crystal, symmetry, case, functional, remark, "adsorption energy per Cl atom (against ½ Cl2, negative if bound, without zero-point energy) [eV]"
NiSi, Pnma, "substrate-free layer, 1.28 nm thick, parallel to the (100) plane, 20 atomic layers, both faces Si-terminated and cut 0.87 Å above the next Ni layer, with 5.4 Cl atoms/nm² adsorbed in an ordered layer on the top face", RPBE on rescaled r2SCAN geometries, not checked against measurements, -1.85
CuAl2, I4/mcm, "substrate-free layer, 0.75 nm thick, parallel to the (101) plane, 12 atomic layers, both faces Al-terminated and cut 0.34 Å above the next Cu layer, with 4.3 Cl atoms/nm² adsorbed in an ordered layer on the top face", RPBE on rescaled r2SCAN geometries, not checked against measurements, -2.09
NbP, I4_1md, "substrate-free layer, 0.67 nm thick, parallel to the (100) plane, 4 atomic layers, with 2.6 Cl atoms/nm² adsorbed in an ordered layer on the top face", RPBE on rescaled r2SCAN geometries, not checked against measurements, -3.31